First-principles data

PtO2N2 in R-3m
functional: r2SCAN+rVV10
cohesive energy with SOC: 4.54 eV/atom

Ti2CrMnIr2Al2 in P-4m2
functional: r²SCAN
cohesive energy with SOC: 5.24 eV/atom